Simulation summary

AsF3O4Se [P2_12_12_1] by HSE06+D3 => volume per atom 13.7 Å3/atom
Cu16Fe8Se32Si7Sn [C2] by r²SCAN => formation energy from the elements -0.37 eV/atom
MgS3Zn2 (101) surface [Cc] by r²SCAN => surface formation energy 0.59 J/m2
CoFe6Mn [R-3m], point defect F_i by r²SCAN => volume change on inserting one F atom 13.9 Å³, change in total magnetization of the cell upon insertion of one F atom 2.2 μ_B